{"formula": "vapor-phase conversion of ScBr3 and AlH(CH3)2 into ScHBr2 and Al(CH3)2Br by exchange of ligands", "xc": "collision-limit rate theory on PW6B95-D3(BJ)//ωB97X-D3(BJ)", "remark": "not checked against measurements; no saddle was found, and the real rate may be far lower; the pair may be trapped as a complex", "log10 rate constant (upper bound, cm3 molecule-1 s-1, 100 °C, high-P limit)": -16.1, "log10 rate constant (upper bound, cm3 molecule-1 s-1, 200 °C, high-P limit)": -14.5, "log10 rate constant (upper bound, cm3 molecule-1 s-1, 300 °C, high-P limit)": -13.4, "log10 rate constant (upper bound, cm3 molecule-1 s-1, 400 °C, high-P limit)": -12.6}
{"formula": "anatase TiO2(001) hydroxylated to 4.7 terminal OH per nm²", "case": "etch step *Ti + *OH + HF(g) + H2O(g) → *Ti-F + H2O(g) + H2O(g) (HF turning OH into H2O, with H2O as the proton's relay), 1.28 nm² surface cell", "xc": "transition-state theory on RPBE//r2SCAN+rVV10", "remark": "not checked against measurements; the products lie above the transition state", "log10(k/s⁻¹) from the adsorbed state at 25 °C": -2.6, "log10(k/s⁻¹) from the adsorbed state at 250 °C": 3.8, "log10(k/s⁻¹) from the adsorbed state at 600 °C": 7.2}
{"formula": "gas-phase dissociative electron attachment e⁻ + ZnMe(dmae) → Zn(dmae)⁻ (rearranged) + CH3", "case": "dmae: 2-dimethylaminoethoxo", "xc": "B2GP-PLYP-D3(BJ)//ωB97X-D3(BJ)", "remark": "not checked against measurements", "reaction threshold energy from thermochemistry at 0 K [eV]": 1.95}
{"formula": "bare W(100)", "case": "recoil ejection of W from the surface, kick along the outward normal to the W atom, which has 9 W-W bonds to the surface and is outermost, 0.80 nm² cell at 0 K", "xc": "PBEsol on r2SCAN geometries", "remark": "the same calculation in r2SCAN missed its lab check on differences between elements' cohesive energies; the free atom's calculated spin isn't the real one's", "unrelaxed removal energy of neutral W (all atoms fixed) [eV]": 9.19}
{"formula": "(21-30) 180° domain wall in wurtzite SiC", "case": "stepped IDB* (a kink each 2½ cells), propagating through movement of those kinks, under -4% c-plane biaxial strain", "xc": "LDA on r2SCAN+rVV10 geometries", "remark": "not checked against measurements", "domain wall energy per unit area [mJ/m²]": 673.8, "domain-wall migration barrier per unit area [mJ/m²]": 469.9}
{"formula": "bilayer GaS (parallel, AbbA BccB stacking)", "case": "notation starts at the bottom, capitals mark anions, charge added by symmetric dual gating, carriers thermalized at 300 K, structure kept fixed, step is the potential change from the lower vacuum to the upper, each extrapolated to the plane centered between the outermost atoms", "xc": "rev-vdW-DF2 with spin-orbit coupling", "remark": "the same calculation in r2SCAN+rVV10 missed its lab check", "potential step at an n-type carrier density of 3×10¹³ cm⁻² [mV]": 0.9}
{"formula": "gaseous AuF⁻", "case": "doublet, anion of: gold monofluoride", "xc": "ωB97X-D3(BJ)", "distance between Au and F [Å]": 2.110}
{"formula": "α-Ga2O3", "sg": "R-3c", "case": "interstitial Mo", "xc": "DFT (r2SCAN)", "nearest-neighbour Mo–O distance, charge state +2 [Å]": 2.11}
{"formula": "interstitial H2O (molecular or as 2 OH) in a-In-Ga-Zn-O with In:Ga:Zn = 1:3:2", "case": "at a site beside a void where it rests at charge 0 as two hydroxyls, with O bonded to Ga at 1.81 Å, Zn at 1.97 Å, and O bonded to Ga at 1.91 Å, Ga at 2.05 Å, Zn at 2.24 Å, Fermi level at the conduction band minimum, against water vapour", "xc": "hybrid DFT (HSE06)", "remark": "a learned potential made the glass; not checked against measurements, and a related check on crystals missed; without dispersion; one site in one model", "formation energy of the defect in the 0 charge state [eV]": -0.59}
{"formula": "pristine TiN(100)", "case": "reaction [C2H3O2]* + MoF6 → F* + [C2H3O2]MoF5* at a full inhibitor layer of acetic acid (bound by AcOH → C2H3O2* + ½ H2; 5.6 per nm²), 1.78 nm² supercell", "xc": "rev-vdW-DF2//r2SCAN+rVV10", "remark": "not checked against measurements", "ΔE, separated reactants → adsorbed products [eV]": -1.14}
{"formula": "an O vacancy in amorphous In2O3", "case": "180-atom sample no. 7", "xc": "HSE06 (relaxed in HSE06)", "remark": "a learned potential made the glass; not checked against measurements; corrected for the glass's own relaxation", "migration energy for long-range transport measured from the global-minimum site, charge state +2 [eV]": 1.53}
{"formula": "Ge-doped polar orthorhombic Hf0.5Zr0.5O2 (Pca2₁) with Ge on 6.25% of cation sites", "case": "(111) layer under equibiaxial strain of -2%, one Hf15Zr15Ge2O64 special quasi-random cell, domain-wall-free switching through Pbcm with oxygen displaced across the cation layers", "xc": "HSE06 on r2SCAN+rVV10 geometries", "remark": "not checked against measurements", "polarisation switching barrier [meV per formula unit]": 166.0}
{"formula": "gaseous ZnCl", "case": "name: zinc monochloride", "xc": "binary-encounter-Bethe (BEB) theory on Hartree-Fock orbitals with an ωB97M-V threshold", "remark": "not checked against measurements", "total electron-impact ionization cross section Q_ion(70 eV) [Å²]": 6.39, "total electron-impact ionization cross section Q_ion(100 eV) [Å²]": 6.15, "total electron-impact ionization cross section Q_ion(200 eV) [Å²]": 4.97, "total electron-impact ionization cross section Q_ion(500 eV) [Å²]": 3.12, "total electron-impact ionization cross section Q_ion(1000 eV) [Å²]": 1.98}
{"formula": "non-crystalline Si3N4 with 4.3 surface NH2 and 4.3 surface NH per square nanometer", "case": "reaction N-H* + MoO2Cl2 → N-MoO2Cl* + HCl at a full inhibitor layer of dichlorodimethylsilane (bound by SiMe2Cl2 + H* → SiC2H6Cl* + HCl; 2.6 per nm²), 1.16 nm² supercell", "xc": "r2SCAN+rVV10", "remark": "one patch of a glass that a learned potential made; the slab has a lower form", "transition-state Mo–N distance (reacting atoms) [Å]": 2.03, "transition-state N–H distance (reacting atoms) [Å]": 1.66, "transition-state Mo–Cl distance (reacting atoms) [Å]": 2.93, "transition-state H–Cl distance (reacting atoms) [Å]": 1.37}
{"formula": "the reaction AlH(CH3)F* → AlH(CH3)* + F* on Al-terminated γ-TiAl(110)", "xc": "harmonic transition-state theory on r2SCAN+rVV10//rev-vdW-DF2", "remark": "the same calculation in rev-vdW-DF2 missed its lab check on barriers; the slab's lower magnetic state isn't used", "log10 of the forward rate constant in s⁻¹ at 200 °C": 6.7, "log10 of the forward rate constant in s⁻¹ at 300 °C": 7.8, "log10 of the forward rate constant in s⁻¹ at 400 °C": 8.5, "base-10 logarithm of the per-site reverse rate constant in s⁻¹ at 300 °C and unit coverages": 11.4, "log10 of the reactive sticking coefficient at 300 °C": 0.0}
{"formula": "I_Ni defect at a site 2.0 Å under the (111) surface of ferromagnetically ordered Ni", "xc": "BEEF-vdW on rescaled rev-vdW-DF2 geometries", "remark": "the same calculation in rev-vdW-DF2 missed its lab check on pure metals", "substitution energy with I referenced to HI(g) − ½ H2(g) and Ni to ferromagnetic bulk Ni [eV]": 2.40, "ΔE_seg (this site minus the equivalent site at 4.0 Å depth) [eV]": 0.05}
{"formula": "bare Mo(110)", "case": "reaction Mo(CO)6 → Mo(CO)5* + CO* at a full inhibitor layer of 2,2,6,6-tetramethyl-3,5-heptanedione (enol) (bound by Hthd → C11H19O2* + ½ H2; 1.3 per nm²), less one molecule per cell,, 1.54 nm² cell", "xc": "r2SCAN+rVV10", "remark": "not checked against measurements", "ΔE, separated reactants → adsorbed products [eV]": -5.87}
{"formula": "the aqueous cleavage of the Si-N bond of Si(NH2)2-NH in the ring Si(NH2)2NH(SiH2NH) (a cluster model of silicon nitride) by water (helped by H3PO4)", "case": "3 further explicit waters, etchant at 1 mol/L, associative path", "xc": "PBE0-D3(BJ)/SMD//B3LYP-D4", "remark": "this method missed its lab check", "ΔG of the product complex vs. separated reactants (25 °C) [kJ mol⁻¹]": -153.2}
{"formula": "monolayer WS2 with an adsorbed Ru_4 cluster", "case": "energetically preferred 3D or upright adsorption geometry", "xc": "r2SCAN+rVV10", "shortest Ru-Ru bond length in the cluster [Å]": 2.45, "nearest-neighbor distance to a surface S atom [Å]": 2.18, "sum of the Bader charges of the cluster atoms [e]": 0.75, "cluster net spin magnetic moment from Hirshfeld analysis [μB]": 1.6, "E_adh, frozen free-cluster reference (positive = bound) [eV]": 4.76}
{"formula": "gas-phase reaction AlH(CH3)F → AlF + CH4", "xc": "RPBE//PBE0-D3(BJ)", "remark": "the same calculation in ωB97M-V missed its lab check on main-group barriers", "single-step activation enthalpy at 298 K [kJ mol⁻¹]": 307.4}
{"formula": "gaseous tris(tert-butoxo)bismuth (Bi(OtBu)3)", "case": "Bi atom (bonded to 3 O), isolated molecule", "xc": "r2SCAN ΔSCF on r2SCAN+rVV10 geometries", "remark": "its lab check passed, but lacked some of these elements; its calibration, in a metal, may not carry over", "vacuum-referenced Bi 4f7/2 core-level binding energy calibrated against one experimental peak [eV]": 164.57}
{"formula": "InGaZnO4 in a low-density amorphous state at 5.24 g/cm³", "case": "O atom (bonded to 2 In and 1 Zn; 2.73 Å from the defect) at an O vacancy (charge 0; the missing O was bonded to 1 In, 2 Ga and 1 Zn; nearest metals Zn at 1.7 Å, Ga at 1.8 Å, Ga at 1.9 Å, In at 2.5 Å and Zn at 3.7 Å)", "xc": "DFT (r2SCAN)", "remark": "not checked against measurements; a learned potential made the glass; with the core hole its sign may differ", "initial-state chemical shift of the O 1s binding energy from its mean in the defect-free film [eV]": -0.44, "initial-state O 1s core-level binding energy shift relative to the same atom in the defect-free structure [eV]": -0.18}
{"formula": "one N atom on free-standing pristine monolayer 1H-WS2", "xc": "HSE06-D3(BJ) on r2SCAN+rVV10 geometries", "remark": "r2SCAN+rVV10 missed the one such barrier measured; bonds of the sheet break open; a trap on the path costs more to leave; the atom probably desorbs more easily than it passes; partly strain, at r2SCAN+rVV10's lattice constant", "penetration barrier through the sheet from the landing site [eV]": 1.34}
{"formula": "(Mg, Ta)-codoped w-AlN with Mg on 25% and Ta on 12.5% of cation sites", "case": "(0001) layer under equibiaxial strain of -2%, one Al30Mg12Ta6N48 special quasi-random cell, domain-wall-free polarity inversion through the h-BN-like layered structure", "xc": "DFT (r2SCAN)", "remark": "the same calculation in r2SCAN+rVV10 missed its lab check; real films switch at far lower fields", "ideal coercive field from the steepest point of the switching energy profile, forward [MV/cm]": 33.4, "ideal coercive field from the steepest point of the switching energy profile, backward [MV/cm]": 31.6}
{"formula": "hexagonal ZnO (P63mc) with Si substituting for 2.78% of the Zn atoms (1.2×10²¹ cm⁻³)", "case": "neutral dopants arranged periodically, fixed undoped r2SCAN cell, without spin-orbit interaction", "xc": "TASK on r2SCAN geometries", "remark": "not checked against measurements", "ΔEV on doping (host-core aligned) [eV]": -0.008, "remaining spectral weight at the top of the valence band [%]": 81, "Si-projected weight of the valence-band edge [%]": 0.0, "EC(doped) − EC(undoped) with the host cores aligned [eV]": -0.191, "band-unfolding weight of the CBM state [%]": 98, "atom-projected weight of Si at the conduction band edge EC [%]": 1.0}
{"formula": "polar orthorhombic (Pca21) Hf0.5Zr0.5O2 with Ca on 3.12% of the cation sites and compensating vacancies on 1.56% of the O sites", "case": "stress-free, one quasi-random Zr16Hf15CaO63 cell, single domain, axis 1 the long one and 3 along the polarization as counted from fluorite", "xc": "DFT (PBEsol)", "remark": "not checked against measurements", "elastic stiffness C11 [GPa]": 363, "elastic stiffness C22 [GPa]": 373, "elastic stiffness C33 [GPa]": 370, "elastic stiffness C23 [GPa]": 127, "elastic stiffness C13 [GPa]": 117, "elastic stiffness C12 [GPa]": 147}
{"formula": "gas-phase reaction GeCl3(NiPr2) → GeHCl3 + iPrN=CMe2", "xc": "transition-state theory on ωB97M-V//PBE0-D3(BJ)", "remark": "not checked against measurements", "log10(k∞/s⁻¹) at 200 °C": -16.3, "log10(k∞/s⁻¹) at 300 °C": -11.1, "log10(k∞/s⁻¹) at 400 °C": -7.5}
{"formula": "antipolar orthorhombic (Pbca) Hf0.5Zr0.5O2 doped with 25 cat.% Ce", "case": "0 GPa, Hf12Zr12Ce8O64 quasirandom supercell, single configuration", "xc": "r2SCAN+rVV10", "average Bader charge per Ce atom [e]": 2.41, "average Bader charge per Hf atom [e]": 2.73, "average Bader charge per Zr atom [e]": 2.69, "average Bader charge per O atom [e]": -1.32}
{"formula": "clean Ru(0001) surface", "case": "reaction RuCpEt(CO)2 → Ru(C5H5)Et(CO)* + CO* (RuCpEt(CO)2 = dicarbonyl(cyclopentadienyl)(ethyl)ruthenium) at a full inhibitor layer of acetylacetone (enol) (bound by Hacac → C5H7O2* + ½ H2; 2.5 per nm²), 10 Pa gas pressure, 1.57 nm² cell", "xc": "transition-state theory on r2SCAN+rVV10", "remark": "not checked against measurements; from a constrained structure, not a true saddle; the inhibitors move aside, over an unknown barrier; with estimated vibrations", "log10 of the first-order pre-exponential factor for reaction of the adsorbed species in s⁻¹ at 250 °C": 11.1, "log k (base 10, k in s⁻¹) for the surface reaction from the adsorbed state at 250 °C": -5.0}
{"formula": "a-InGaZnO (In:Ga:Zn = 2:1:1)", "case": "O atom (bonded to 1 In, 1 Ga and 2 Zn; to 1 In and 2 Zn without the defect; 3.82 Å from the defect) at interstitial H (charge -1; as H on metal; nearest metals Zn at 1.6 Å, In at 1.8 Å, In at 3.2 Å, In at 3.4 Å and Ga at 3.5 Å)", "xc": "LAK on r2SCAN geometries", "remark": "such values missed their lab check; a learned potential made the glass; usually not the lowest form at this charge; includes a lasting rearrangement of the glass", "electric quadrupole coupling constant C_Q of the O-17 nucleus [MHz]": 1.07}
{"formula": "dissociative (e,2e) reaction of gas-phase SiF(SH) leading to neutral Si(SH) and the F⁺ ion", "xc": "ωB97M-V//ωB97X-D3(BJ)", "remark": "not checked against measurements", "reaction threshold energy from thermochemistry at 0 K [eV]": 23.63}
{"formula": "bare Si(001)-(2×1) surface with rebonded SB steps", "case": "reaction SiH3CH3(g) → SiH2CH3* + H* (dissociative adsorption) at the two atoms of the upper terrace's last dimer (bare Si and bare Si), 4.73 nm² surface cell", "xc": "transition-state theory on rev-vdW-DF2//r2SCAN+rVV10", "remark": "r2SCAN+rVV10 missed its lab check on barriers; the steps were kept buckled, though a level form with spins is lower in some methods", "log10 of the rate in s⁻¹ per unoccupied site for gas-phase reactant at 1 Torr crossing the barrier at 400 °C": 2.1, "log10 of the rate in s⁻¹ per unoccupied site for gas-phase reactant at 1 Torr crossing the barrier at 600 °C": 2.1, "log10 of the rate in s⁻¹ per unoccupied site for gas-phase reactant at 1 Torr crossing the barrier at 800 °C": 2.2, "log10 of the rate in s⁻¹ per unoccupied site for gas-phase reactant at 1 Torr crossing the barrier at 1000 °C": 2.2}